Calculated properties

Task: estimate the DFT-HSE06 result for BeGaBO4 in I-4.
Answer: formation enthalpy -2.41 eV/atom

Q: What does r²SCAN+rVV10 give for AgAuAs₂Te₂ in No. 9?
A: The energy relative to the most stable decomposition products is 43 meV atom⁻¹.

Q: What does DFT-r2SCAN give for Mg₃B₁₇N₁₄ in No. 187?
A: The volume per atom is 10.5 Å^3/atom.

Task: estimate the DFT-r2SCAN result for Cu₂SiTe₃ in No. 9.
Answer: volume per atom 26.0 Å^3/atom

Task: estimate the DFT-r2SCAN result for PtInGa in No. 216.
Answer: magnetization M 0.00 μ_B/atom

Q: What does ensemble Monte Carlo (on r²SCAN's valleys corrected by HSE06) give for AgHgZnInS₄ in No. 82 (bands: hse06, direction: fastest, kelvin: 300, field: 100, length: 50)?
A: The electron peak velocity v_peak is 1.99 10⁷ cm/s, the electric field to reach 90% of the maximum electron drift velocity is 32 kV/cm, the electron peak-velocity field is 42 kV/cm, the electron velocity roll-off from the peak field Ep to 2E_p is 32 %, the electron drift velocity under an applied field of 100 kV/cm is 1.19 10⁷ cm/s and the electron ⟨E⟩ at 100 kV/cm is 1.045 eV.

Q: What does phonons at Γ and the response to a field (r²SCAN+rVV10) give for Cd₃ZnSe₄ in No. 215?
A: The static permittivity entered in the AMSET transport calculation is 9.8 and the effective polar phonon frequency in energy units is 26 meV.

Q: What does r²SCAN+U give for Mn2CrO6 in P42/mnm?
A: The largest atom-resolved magnetic moment is 2.56 μB, the magnetisation μ0M is 0.00 T and the energy gain of the FM state over the most stable alternative spin configuration is -16 meV per magnetic atom.

Task: estimate the GW (G₀W₀@r²SCAN) result for RbNa2CoV2O8 in P-3m1 (start: r²SCAN).
Answer: calculated electronic band gap 2.97 eV

Task: estimate the DFT-HSE06 result for WTe₃O₁₂ in No. 148.
Answer: calculated electronic band gap 3.30 eV

Q: What does DFT-r2SCAN give for Mn3Fe4Co8Ga in Pm-3m?
A: The compression modulus is 197 GPa.

Q: What does r²SCAN, from the optical spectrum give for Ca₃ErO₄ in No. 221?
A: The free-carrier plasma energy is 4.23 eV.